Calculated properties

transition-state theory on HSE06-D3(BJ)//r2SCAN+rVV10 with a CCSD(T) cluster correction predicts that the etch step (*O)3SiF + ClF3(g) → (*O)2SiF2 + *OClF2 (ClF3 breaking the Si-O back bond) on amorphous SiO₂ with an areal fluorine density of 4.1 atoms/nm² (cleavage of the 1.64 Å bond of the Si initially coordinated by F at 1.56 Å and O at 1.61, 1.62 and 1.64 Å, cell area 1.45 nm²) (remark: r2SCAN+rVV10 missed its lab check on barriers; a lower path may exist; one patch of a glass that a learned potential made; one site of one small amorphous model; the surface is metastable, as it has a lower form) has a log10 of the rate of crossing the barrier in s⁻¹ (from the gas at 1 Torr, per free site, 25 °C) of -11.6, a log10 of the rate of crossing the barrier in s⁻¹ (from the gas at 1 Torr, per free site, 250 °C) of -6.4, a log10 of the rate of crossing the barrier in s⁻¹ (from the gas at 1 Torr, per free site, 600 °C) of -3.4, a log10 of the rate constant of crossing the barrier in s⁻¹ (from the adsorbed state, 25 °C) of -6.0, a log10 of the rate constant of crossing the barrier in s⁻¹ (from the adsorbed state, 250 °C) of 1.5 and a log10 of the rate constant of crossing the barrier in s⁻¹ (from the adsorbed state, 600 °C) of 5.5.